Computed values

Calculations on COOH on ruthenium(10-15) with a chd precoverage of 1.2 per nm² (1.69 nm² cell, chd: 1,3-cyclohexadiene) with r²SCAN+rVV10//rev-vdW-DF2 (remark: the same calculation in rev-vdW-DF2 missed its lab check on clean surfaces; the clean surface's cell may differ in width) yield an adsorption energy penalty vs. the clean surface (positive = weaker binding) of 0.06 eV.